Simulation summary

rhombohedral CdB₂SiO₆ (space group R3̄, #148) by HSE -> bulk modulus B 174 GPa
Ga5P3Sb2 (space group R3m) by GGA-PBEsol -> bulk modulus B 66 GPa